First-principles data

| crystal | theory | Sn-N distance to the leaving ligand in the reactant [Å] | total Wiberg-Mayer bond order to the leaving ligand | relaxed force constant of the bond that breaks [N/m] | Bader charge on the leaving ligand in the reactant [e] | electronic dissociation energy to unrelaxed fragments [kJ/mol] |
|---|---|---|---|---|---|---|
| gas-phase reaction SnMe3(NiPr2) → SnMe3 + NiPr2 | PBE0-D3(BJ) | 2.041 | 0.80 | 257 | -0.56 | 276 |
| gas-phase reaction SnCl4(NHMe2) → SnCl4 + HNMe2 | PBE0-D3(BJ) | 2.351 | 0.36 | 73 | 0.16 | 150 |
| gas-phase reaction SnF4(NH3) → SnF4 + NH3 | PBE0-D3(BJ) | 2.257 | 0.40 | 110 | 0.18 | 164 |
| gas-phase reaction SnMe3(NHtBu) → SnMe3 + NHtBu | PBE0-D3(BJ) | 2.043 | 0.82 | 252 | -0.56 | 302 |